DFT results

Compound & Space group & System & Functional & Density of states within about 0.2 eV of the Fermi level [states/eV per atom] \\
\hline
trigonal ZrSnSe2Te2 & P-3m1 & on the lattice of ZrPtSe2Te2 & rev-vdW-DF2 & 0.250 \\
Mg2CoSn & P63/mmc & +1% biaxial strain in the (0001) plane, other dimensions held & MVS & 0.575 \\